First-principles data

compound  symmetry  system  theory  remark  result  observed
CoNi2Cu2  R-3m  double counting: fixed, bands: pbesol, kelvin: 600  PBEsol+DMFT at 600 K with a fixed double counting, paramagnetic  -  Eg (DMFT, paramagnetic) 0.0 eV; ratio of the DMFT effective mass to the band mass 2.17; linear specific-heat coefficient γ (DMFT, per f.u.) 47.3 mJ/(mol K²); maximum persistent local moment μ_loc (one Cartesian component, paramagnetic DMFT) 0.97 Bohr magnetons; largest single-axis instantaneous local moment from dynamical mean-field theory 1.66 Bohr magnetons  -
ordered In0.5Ga0.25Al0.25As  No. 82  -  r²SCAN  -  enthalpy of formation -0.46 eV/atom  -
Mn2AsTe  P-6m2  double counting: fixed, bands: r2scan, kelvin: 600  r²SCAN+DMFT at 600 K with a fixed double counting, paramagnetic  -  Eg (DMFT, paramagnetic) 0.0 eV; maximum persistent local moment μ_loc (one Cartesian component, paramagnetic DMFT) 3.70 Bohr magnetons; largest single-axis instantaneous local moment from dynamical mean-field theory 3.85 Bohr magnetons  -
Zr2FeRh  No. 225  -  r²SCAN  -  calculated VBM–CBM gap 0.00 eV  -
LiY2Cr3O6(CO3)2  No. 2  -  r²SCAN  -  rigidity modulus 47 GPa; elastic modulus (E) 117 GPa  -
BiGaO3  No. 8  -  optB86b-vdW  -  density 8.25 g/cm³; decomposition energy (negative if stable) 9 meV/atom  -
Ti2O3  I-42d  -  r²SCAN+U  -  density 4.27 g/cm³; decomposition energy (negative if stable) 204 meV/atom  Ti2O3 (trigonal, R-3c): density 4.6 g/cm³
Ta3N2  No. 8  -  r²SCAN  -  density 15.43 g/cm³; decomposition energy (negative if stable) 51 meV/atom; cohesive energy Ec 7.80 eV/atom; density of states at the Fermi level 0.25 per eV per atom  -
Cs2VO(SO4)2  No. 9  -  r²SCAN+U+rVV10  the magnetic order is undecided  net magnetic moment μ 0.00 μ_B/atom  -
BaGa2GeTe5  No. 46  -  r²SCAN+rVV10  -  mean atomic volume 33.2 Å^3/atom  -
CuAuGe  No. 62  -  r²SCAN  -  enthalpy of formation 0.02 eV/atom  -
Mg2Ge2O4(O2)  Pmma  -  DD-RSH-CAM with spin-orbit coupling  -  calculated DD-RSH-CAM Eg(min. direct) − Eg(fundamental) 0.07 eV  -
Zn4Be3Se7  No. 146  -  HSE06  -  calculated VBM–CBM gap 3.47 eV  -
Bi2O3  No. 40  -  r²SCAN  -  density 7.71 g/cm³; decomposition energy (negative if stable) 49 meV/atom; cohesive energy Ec 3.82 eV/atom  Bi2O3 (P21/c): cohesive energy 1735.6 kJ/mol (298 K, standard enthalpy of atomisation); Bi2O3 (α (bismite), P21/c): density 9.371 g/cm³ (X-ray)
(0 1 1) ZrAsSe surface  No. 71  -  r²SCAN+D4  -  surface formation energy 0.62 J/m^2  -
breyite (CaSiO3)  -  -  r²SCAN  -  rigidity modulus 43 GPa; elastic modulus (E) 110 GPa  -
Mg4NiO5  No. 87  -  r²SCAN+U  -  net magnetic moment μ 0.00 μ_B/atom  -
Pd7Se2  No. 14  -  r²SCAN  -  bulk modulus 145 GPa  -
MnInAl2  P4/nmm  -  r²SCAN  -  enthalpy of formation -0.17 eV/atom  -
NiAs-type VTe  -  -  HSE06+D3  -  calculated smallest direct gap 0.94 eV; calculated band gap including spin-orbit coupling 0.82 eV; density 6.87 g/cm³; decomposition energy (negative if stable) -165 meV/atom  -
Ru2CuSn  No. 143  -  r²SCAN  -  mean atomic volume 14.8 Å^3/atom  -
Ge3MoN3  No. 164  -  r²SCAN  -  enthalpy of formation -0.18 eV/atom  -
ZnMo2O7  No. 2  -  r²SCAN  -  density 4.78 g/cm³; decomposition energy (negative if stable) 81 meV/atom; cohesive energy Ec 5.20 eV/atom  -
Sn3SbAs  P21/m  -  r²SCAN+rVV10  -  net magnetic moment μ 0.00 μ_B/atom  -
Ni3IrSb8  No. 10  -  r²SCAN  -  mean atomic volume 21.6 Å^3/atom  -
BiScIrO6  No. 33  -  r²SCAN+rVV10  -  density 8.05 g/cm³; decomposition energy (negative if stable) 31 meV/atom; cohesive energy Ec 5.29 eV/atom  -
Ge3As2Se3  R3m  -  r²SCAN+rVV10  -  net magnetic moment μ 0.00 μ_B/atom  -
Bi2Sb2TeSe5  P-1  (001) surface  r²SCAN+rVV10  -  surface formation energy 0.13 J/m^2  -
(1 0 1) KNa2Sb surface  No. 59  -  r²SCAN  -  surface formation energy 0.23 J/m^2  -
LuScRuAu  No. 129  -  PBEsol  -  mean atomic volume 18.4 Å^3/atom  -
CoZn  R-3m  -  r²SCAN  -  maximum magnetic moment on an individual atom 1.87 Bohr magnetons; volume magnetization μ0M 0.85 T; absolute value of the spin polarization at EF 65 %; min(E_non-FM) − EFM 5 meV per magnetic atom  -
PoTeSe  No. 11  -  rev-vdW-DF2  -  mean atomic volume 31.1 Å^3/atom  -